Simulation summary

At the r²SCAN level, an N vacancy near the Si3N4/GaN interface, polar faces of GaN (interface 1, GaN (0001) (Ga face)/amorphous Si3N4, d = 1.2 Å into the Si3N4) (remark: one site in one model; shallow levels aren't counted) shows a charge state with minimum formation energy at the GaN VBM of 3 e and a q(EF = E_CBM), GaN of -1 e.

At the HSE level, an N vacancy near the interface of SiO2 on the polar faces of GaN (3.2 Å into the GaN from interface 2, the N face, (000-1), of GaN against SiO2, at a site bonded to 4 Ga) (remark: one site in one model; shallow levels aren't counted) shows a charge state with minimum formation energy at the GaN VBM of 3 e and a q(EF = E_CBM), GaN of -1 e.